Calculated properties

Compound  Method  log10 of the specific contact resistance in Ω cm²
sample 4 of the Si/amorphous Ti0.33Si0.67 junction with Si replaced by Sb at site 13 of the film (neighbour shell of 5 Ti and 4 Si)  a tunnelling model on HSE06+SOC  -8.98
As substituting for Si in the film (site 11, 4 Ti and 3 Si neighbors) of the amorphous Ti0.50Si0.50/Si contact (wide sample 5)  a tunnelling model on HSE06+SOC  -8.96
Si0.5Ge0.5/amorphous Ti0.50(Si,Ge)0.50 interface (sample 12) with As in place of Si at site 1 of layer 1 (neighboring atoms: 2 Ge and 2 Si)  a tunnelling model on r2SCAN (our DFT code, unrelaxed, k points: 4)  -9.25
S for Ge in the film (site 8, with 4 Ti and 2 Ge as neighbours) at a contact of amorphous Ti0.50(Si,Ge)0.50 on Si0.5Ge0.5, wide sample 3  a tunnelling model on HSE06+SOC  -8.81
a-Ti0.50Si0.50/Si (contact sample 21, dopant: B_Si, plane 3, site 1, NN: 4 Si)  a tunnelling model on r2SCAN (VASP, relaxed, k points: 6)  -9.39
a-Ti0.50Si0.50/Si (contact sample 11, dopant: Ga_Si, plane 3, site 1, NN: 4 Si)  a tunnelling model on r2SCAN (VASP, relaxed)  -9.09
gallium impurity occupying germanium site 5 in plane 3, surrounded by 2 Ge and 2 Si, at an amorphous Ti0.50(Si,Ge)0.50 contact on Si0.5Ge0.5 (wide sample 7)  a tunnelling model on HSE06+SOC  -9.22
a-Ti0.50Si0.50/Si (contact sample 23, dopant: Se_Si, plane 5, site 1, NN: 4 Si)  a tunnelling model on r2SCAN (VASP, relaxed)  -9.50